| Formula | Symmetry | Case | Functional | Remark | Result |
|---|---|---|---|---|---|
| bixbyite indium sesquioxide | - | potassium interstitial (Kᵢ), in the lowest-energy configuration along its migration path | HSE06 | a rival form or path lies close; not checked against measurements | ΔV_rel (q = +1, EF = EV) 20.2 Å^3; relaxation volume for q = +1, EF at the CBM 26.2 Å^3 |
| a-In–Ga–Zn–O with cation ratio In:Ga:Zn = 4:1:1 | - | O atom (bonded to 3 In; 2.35 Å from the defect) at an O vacancy holding two H (charge 0; as two H on metals; the missing O was bonded to 4 In; nearest metals In at 2.2 Å, In at 2.2 Å, In at 2.2 Å, In at 2.3 Å and In at 3.7 Å) | r²SCAN | such values missed their lab check; a learned potential made the glass; includes a lasting rearrangement of the glass | ¹⁷O NMR quadrupolar coupling parameter C_Q 6.13 MHz; quadrupolar asymmetry parameter ηQ 0.34 |
| a-In–Ga–Zn–O with cation ratio In:Ga:Zn = 2:1:2 | - | O atom (of a hydroxyl; neighbours In at 2.10 Å (which has 6 O), Zn at 2.15 Å (5 O), In at 2.38 Å (5 O); H at 1.003 Å; 1.0 Å from the defect) at an O vacancy holding two H (charge +2; as one H on metal and a hydroxyl; the missing O was bonded to 2 In and 2 Zn; nearest metals In at 2.2 Å, In at 2.6 Å, Zn at 2.7 Å, Zn at 3.0 Å and In at 3.8 Å) | HSE06 ΔSCF on r2SCAN geometries | a learned potential made the glass; the structure isn't a minimum in HSE06; without the cell's charged background, about 0.2 eV higher per unit of positive charge | O 1s BE shift vs. mean O BE of the defect-free film 1.05 eV |
| sinoite (disilicon dinitride oxide) | - | molybdenum interstitial (Moᵢ) | HSE06 | a lower state may be missing; less sure for a partly filled d or f shell; a charge may not be stable; the carriers may be the host's own; the host's gap may be too narrow; this method missed its lab check | (−3/−4) defect level above the top of the valence band 6.59 eV; (−3/−4) defect level below the bottom of the conduction band 0.00 eV |
| pristine Ag(111) surface | - | etch step HF(g) → F (on 1 Ag) + H (on 3 Ag) (HF breaking its H-F bond), cell area 1.15 nm² | r2SCAN+rVV10 | - | fluorine-hydrogen distance in the transition-state geometry, for the bond that breaks 1.46 Å; lower bound on the magnitude of the transition-state imaginary frequency 1082 1/cm |
| gas-phase reaction e + Si₂H₅Cl → Si₂H₅ + Cl⁺ + 2e | - | parent molecule: chlorodisilane | PBE0-D3(BJ)//ωB97X-D3(BJ) | not checked against measurements | 0 K thermochemical threshold energy 17.40 eV |
| gallium(III) arsenide | F4̄3m, cubic | boron on a gallium site at an antiphase domain boundary lying on (110), after a lateral shift from the ideal structure, charge state 0 | r2SCAN (VASP) | - | ΔV_rel at a site remote from the fault plane -21.3 Å^3 |
| C at the coincidence interface of Mo(110) with Si-terminated 3C-SiC(111) | - | one solute atom per 0.84 nm², matched at 6:5 surface cells, rotated by 19.5°, SiC strained by 2.3% and 0.2% | RPBE | not checked against measurements; an idealized interface, with no sites tried inside the SiC | segregation energy at the most stable site, relative to an interstitial site in bulk Mo (negative = favorable segregation) -1.40 eV |
| [VOF₄(OH)]2- (solvent: water) | - | octahedral, S = 0 | B3LYP-D4/C-PCM with no outer waters | - | minimum bond length r_min(V–F) 1.871 Å; max. V-F bond distance 2.074 Å; bond distance between vanadium and the oxo oxygen 1.597 Å; V–O distance to the hydroxido ligand 1.850 Å |
| H/Si(110) (H-capped everywhere but the reacting site) | - | band of the Si-H stretch of SiH bonded to three Si (4 modes per cell) at the reacting site after the step SiHCl3(g) → SiCl3* + H* (at two bonded surface atoms (bare Si and bare Si)), simulation cell of 1.3 nm² | GGA-PBEsol | the product may have lower forms | average length of the stretching bonds 1.505 Å |
| cyclo[CH(O)CHCHCHCHCH]* → cyclo[CCHCH(O)CHCHCH]* + H* on Ru(0001) | - | - | harmonic transition-state theory on r2SCAN+rVV10//rev-vdW-DF2 | the same calculation in rev-vdW-DF2 missed its lab check on barriers | 200 °C forward rate constant, log10(k/s⁻¹) 5.5; 300 °C forward rate constant, log10(k/s⁻¹) 6.9; 400 °C forward rate constant, log10(k/s⁻¹) 7.9; log10(k_rev/s⁻¹) at 300 °C, per site at unit coverages 8.2 |
| amorphous SiO₂ surface with an OH density of 4.1 nm⁻² | - | reaction BuCCH → C6H10(HO)* (in which the surface's Si-O bond parts, with what it took from the surface in brackets; BuCCH = 1-hexyne), supercell area of 1.45 nm² | r2SCAN+rVV10 | one patch of a glass that a learned potential made; the slab has a lower form | net Bader charge of the reacting Si atom at the TS 3.29 e; net Bader charge of the reacting O atom at the TS -1.33 e |